| crystal | case | functional | remark | result |
|---|---|---|---|---|
| InGaZnO4 with an amorphous structure | O atom (bonded to 1 Ga and 3 Zn; 3.19 Å from the defect) at an O vacancy holding one H (charge -1; as H on metal; the missing O was bonded to 3 In and 1 Zn; nearest metals Zn at 1.6 Å, In at 1.9 Å, In at 2.4 Å, In at 2.4 Å and Ga at 3.5 Å) | LAK on r2SCAN geometries | such values missed their lab check; a learned potential made the glass; metals trap two of the electrons, and in HSE06 such forms are almost never as stable as charge +1 | quadrupole coupling C_Q of ¹⁷O -2.81 MHz |
| amorphous In-Zn oxide (In:Zn = 1:5) | O atom (neighbours Zn at 2.00 Å (which has 4 O), Zn at 2.00 Å (3 O), Zn at 2.03 Å (4 O), In at 2.19 Å (6 O); 2.61 Å from the defect) at interstitial H (charge -1; as H on metal; nearest metals Zn at 1.7 Å, Zn at 1.7 Å, In at 2.7 Å, In at 3.0 Å and Zn at 3.0 Å) | HSE06 on r2SCAN geometries | such values missed their lab check; a learned potential made the glass; usually not the lowest form at this charge | quadrupole coupling C_Q of ¹⁷O 2.00 MHz; field-gradient asymmetry η 0.73 |
| amorphous phase of In-Ga-Zn-O with 1:3:2 cation stoichiometry | O atom (bonded to 1 In and 2 Ga; 3.04 Å from the defect) at interstitial H (charge -1; as H on metal; nearest metals Zn at 1.6 Å, In at 2.1 Å, Ga at 2.4 Å, Ga at 3.1 Å and Ga at 3.2 Å) | HSE06 on r2SCAN geometries | such values missed their lab check; a learned potential made the glass; usually not the lowest form at this charge; includes a lasting rearrangement of the glass | quadrupole coupling C_Q of ¹⁷O 5.57 MHz |
| amorphous In-Ga-Zn oxide (In:Ga:Zn = 10:1:1) | O atom (bonded to 4 In at 2.11 to 2.57 Å), defect-free, quenched sample 1 | r2SCAN with semicore states | such values missed their lab check; a learned potential made the glass | quadrupole coupling C_Q of ¹⁷O 1.99 MHz |
| amorphous In-Ga-Zn oxide (In:Ga:Zn = 4:2:3) | O atom (bonded to 4 In; 2.74 Å from the defect) at an O vacancy holding one H (charge +1; as H on metal; the missing O was bonded to 3 In and 1 Zn; nearest metals In at 1.9 Å, Zn at 2.0 Å, In at 2.5 Å, In at 3.1 Å and Zn at 3.5 Å) | HSE06 on r2SCAN geometries | such values missed their lab check; a learned potential made the glass | quadrupole coupling C_Q of ¹⁷O -2.52 MHz |
| amorphous phase of In-Ga-Zn-O with 2:1:1 cation stoichiometry | O atom (bonded to 1 In, 1 Ga and 2 Zn at 1.90 to 2.28 Å), quenched structure 5, no defects | HSE06 on r2SCAN geometries | such values missed their lab check; a learned potential made the glass | quadrupole coupling C_Q of ¹⁷O -1.94 MHz |
| amorphous phase of In-Ga-Zn-O with 2:2:1 cation stoichiometry | O atom (bonded to 1 In and 2 Ga; 3.79 Å from the defect) at interstitial H (charge +1; as a hydroxyl; nearest metals Ga at 2.4 Å, In at 2.5 Å, Ga at 2.7 Å, Ga at 2.8 Å and In at 3.2 Å) | r2SCAN | such values missed their lab check; a learned potential made the glass | quadrupole coupling C_Q of ¹⁷O 5.33 MHz; field-gradient asymmetry η 0.31 |
| amorphous phase of In-Ga-Zn-O with 2:1:2 cation stoichiometry | O atom (bonded to 1 In and 3 Zn at 1.95 to 2.17 Å), quenched structure 3, no defects | r2SCAN with semicore states | such values missed their lab check; a learned potential made the glass | quadrupole coupling C_Q of ¹⁷O 1.09 MHz |
| In-Ga-O in the amorphous phase (In:Ga at. ratio 1:1) | O atom (bonded to 1 In and 2 Ga; 3.42 Å from the defect) at an O vacancy (charge +2; the missing O was bonded to 3 In and 1 Ga; nearest metals Ga at 2.0 Å, In at 2.3 Å, In at 2.5 Å, In at 2.7 Å and In at 3.3 Å) | HSE06 on r2SCAN geometries | such values missed their lab check; a learned potential made the glass | quadrupole coupling C_Q of ¹⁷O 5.56 MHz |
| amorphous phase of In-Ga-Zn-O with 1:2:1 cation stoichiometry | O atom (bonded to 3 Ga; 3.59 Å from the defect) at an O vacancy (charge 0; the missing O was bonded to 3 Ga; nearest metals Ga at 1.6 Å, Ga at 1.6 Å, Ga at 2.4 Å, Ga at 3.2 Å and Zn at 3.4 Å) | LAK on r2SCAN geometries | such values missed their lab check; a learned potential made the glass | quadrupole coupling C_Q of ¹⁷O 5.70 MHz |
| In-Zn-O in the amorphous phase (In:Zn at. ratio 1:3) | O atom (bonded to 2 In and 2 Zn; 2.68 Å from the defect) at interstitial H (charge -1; as a hydroxyl; nearest metals Zn at 2.6 Å, In at 2.7 Å, In at 2.8 Å, Zn at 2.9 Å and Zn at 2.9 Å) | r2SCAN | such values missed their lab check; a learned potential made the glass; it may ionize in a larger cell; metals trap two of the electrons, and in HSE06 such forms are almost never as stable as charge +1 | quadrupole coupling C_Q of ¹⁷O 3.49 MHz; field-gradient asymmetry η 0.76 |
| amorphous phase of In-Ga-Zn-O with 5:1:6 cation stoichiometry | O atom (bonded to 1 Ga and 3 Zn; 3.35 Å from the defect) at an O vacancy holding one H (charge -1; as H on metal; the missing O was bonded to 2 In and 2 Zn; nearest metals Zn at 2.0 Å, Zn at 2.1 Å, In at 2.1 Å, In at 2.3 Å and In at 3.7 Å) | r2SCAN | such values missed their lab check; a learned potential made the glass; metals trap two of the electrons, and in HSE06 such forms are almost never as stable as charge +1; includes a lasting rearrangement of the glass | quadrupole coupling C_Q of ¹⁷O -2.30 MHz; field-gradient asymmetry η 0.77 |
| In-Ga-O in the amorphous phase (In:Ga at. ratio 1:2) | O atom (bonded to 1 In and 2 Ga; 3.96 Å from the defect) at an O vacancy holding one H (charge -1; as H on metal; the missing O was bonded to 2 In and 1 Ga; nearest metals Ga at 1.5 Å, In at 2.0 Å, In at 2.4 Å, Ga at 3.0 Å and Ga at 3.4 Å) | HSE06 on r2SCAN geometries | such values missed their lab check; a learned potential made the glass; metals trap two of the electrons, and in HSE06 such forms are almost never as stable as charge +1 | quadrupole coupling C_Q of ¹⁷O -5.50 MHz |
| amorphous phase of In-Ga-Zn-O with 3:2:1 cation stoichiometry | O atom (bonded to 2 In, 1 Ga and 1 Zn; to 2 In and 1 Ga without the defect; 3.16 Å from the defect) at an O vacancy (charge 0; the missing O was bonded to 2 In, 1 Ga and 1 Zn; nearest metals Zn at 1.7 Å, Ga at 1.7 Å, In at 2.6 Å, In at 3.0 Å and In at 3.7 Å) | LAK on r2SCAN geometries | such values missed their lab check; a learned potential made the glass | quadrupole coupling C_Q of ¹⁷O 4.07 MHz |
| amorphous phase of In-Ga-Zn-O with 2:3:1 cation stoichiometry | O atom (of a hydroxyl; neighbours In at 2.14 Å (which has 5 O), In at 2.31 Å (6 O), In at 2.38 Å (6 O); H at 0.977 Å; 0.98 Å from the defect) at an O vacancy holding two H (charge +2; as one H on metal and a hydroxyl; the missing O was bonded to 2 In, 1 Ga and 1 Zn; nearest metals Ga at 1.8 Å, In at 2.2 Å, Zn at 2.5 Å, In at 2.5 Å and In at 3.6 Å) | LAK on r2SCAN geometries | such values missed their lab check; a learned potential made the glass; the sign means little, as η is near 1 | quadrupole coupling C_Q of ¹⁷O -5.80 MHz; field-gradient asymmetry η 0.87 |
| In2O3 with an amorphous structure | O atom (bonded to 3 In; to 4 In without the defect; 3.86 Å from the defect) at interstitial H (charge -1; as a hydroxyl; nearest metals In at 2.6 Å, In at 2.7 Å, In at 2.8 Å, In at 2.9 Å and In at 2.9 Å) | LAK on r2SCAN geometries | such values missed their lab check; a learned potential made the glass; it may ionize in a larger cell; metals trap two of the electrons, and in HSE06 such forms are almost never as stable as charge +1; includes a lasting rearrangement of the glass | quadrupole coupling C_Q of ¹⁷O 2.30 MHz |
| In-Zn-O in the amorphous phase (In:Zn at. ratio 2:1) | O atom (of a hydroxyl; neighbours Zn at 2.06 Å (which has 4 O), In at 2.23 Å (6 O), In at 2.31 Å (6 O); H at 0.980 Å; 0.98 Å from the defect) at interstitial H (charge +1; as a hydroxyl; nearest metals In at 2.6 Å, Zn at 2.6 Å, In at 2.7 Å, In at 3.1 Å and In at 3.2 Å) | HSE06 on r2SCAN geometries | such values missed their lab check; a learned potential made the glass; includes a lasting rearrangement of the glass | quadrupole coupling C_Q of ¹⁷O -5.80 MHz; field-gradient asymmetry η 0.16 |
| amorphous phase of In-Ga-Zn-O with 5:1:3 cation stoichiometry | O atom (bonded to 2 In and 2 Zn; to 3 In and 2 Zn without the defect; 3.24 Å from the defect) at an O vacancy (charge +2; the missing O was bonded to 1 In, 1 Ga and 2 Zn; nearest metals Zn at 2.0 Å, Zn at 2.3 Å, In at 2.6 Å, Ga at 2.9 Å and Ga at 3.2 Å) | r2SCAN | such values missed their lab check; a learned potential made the glass; includes a lasting rearrangement of the glass | quadrupole coupling C_Q of ¹⁷O 1.88 MHz; field-gradient asymmetry η 0.33 |
| amorphous phase of In-Ga-Zn-O with 3:1:2 cation stoichiometry | O atom (bonded to 2 In and 2 Zn; 2.55 Å from the defect) at an O vacancy holding one H (charge -1; as H on metal; the missing O was bonded to 3 In and 1 Zn; nearest metals Zn at 1.7 Å, In at 2.1 Å, In at 2.4 Å, In at 2.5 Å and In at 3.5 Å) | LAK on r2SCAN geometries | such values missed their lab check; a learned potential made the glass; it may ionize in a larger cell; metals trap two of the electrons, and in HSE06 such forms are almost never as stable as charge +1 | quadrupole coupling C_Q of ¹⁷O 3.35 MHz |
| Ga2O3 with an amorphous structure | O atom (bonded to 3 Ga; to 4 Ga without the defect; 3.82 Å from the defect) at an O vacancy holding one H (charge +1; as H on metal; the missing O was bonded to 3 Ga; nearest metals Ga at 1.8 Å, Ga at 1.8 Å, Ga at 2.6 Å, Ga at 3.1 Å and Ga at 3.4 Å) | HSE06 on r2SCAN geometries | such values missed their lab check; a learned potential made the glass | quadrupole coupling C_Q of ¹⁷O -3.25 MHz |
| amorphous phase of In-Ga-Zn-O with 4:1:1 cation stoichiometry | O atom (bonded to 2 In, 1 Ga and 1 Zn; 3.59 Å from the defect) at interstitial H (charge +1; as a hydroxyl; nearest metals Ga at 2.4 Å, In at 2.6 Å, In at 2.6 Å, In at 2.9 Å and Ga at 3.2 Å) | HSE06 on r2SCAN geometries | such values missed their lab check; a learned potential made the glass | quadrupole coupling C_Q of ¹⁷O 2.04 MHz |
| amorphous In-Zn oxide (In:Zn = 1:1) | O atom (bonded to 1 In and 3 Zn; 2.61 Å from the defect) at an O vacancy holding one H (charge -1; as H on metal; the missing O was bonded to 4 In; nearest metals In at 1.9 Å, In at 2.1 Å, In at 2.3 Å, In at 2.6 Å and Zn at 3.1 Å) | LAK on r2SCAN geometries | such values missed their lab check; a learned potential made the glass; it may ionize in a larger cell; metals trap two of the electrons, and in HSE06 such forms are almost never as stable as charge +1; the sign means little, as η is near 1 | quadrupole coupling C_Q of ¹⁷O -1.95 MHz |
| amorphous phase of In-Ga-Zn-O with 3:1:1 cation stoichiometry | O atom (bonded to 1 In, 1 Ga and 1 Zn; 3.04 Å from the defect) at an O vacancy holding one H (charge +1; as H on metal; the missing O was bonded to 2 In and 2 Zn; nearest metals Zn at 1.8 Å, In at 2.2 Å, Zn at 2.6 Å, In at 3.1 Å and Ga at 3.1 Å) | LAK on r2SCAN geometries | such values missed their lab check; a learned potential made the glass | quadrupole coupling C_Q of ¹⁷O 4.69 MHz |
| In-Ga-O in the amorphous phase (In:Ga at. ratio 3:1) | O atom (bonded to 3 In and 1 Ga; 2.73 Å from the defect) at an O vacancy holding one H (charge -1; as H on metal; the missing O was bonded to 2 In and 2 Ga; nearest metals Ga at 2.0 Å, In at 2.2 Å, In at 2.4 Å, Ga at 2.5 Å and Ga at 3.3 Å) | LAK on r2SCAN geometries | such values missed their lab check; a learned potential made the glass; it may ionize in a larger cell; metals trap two of the electrons, and in HSE06 such forms are almost never as stable as charge +1; includes a lasting rearrangement of the glass | quadrupole coupling C_Q of ¹⁷O -2.44 MHz |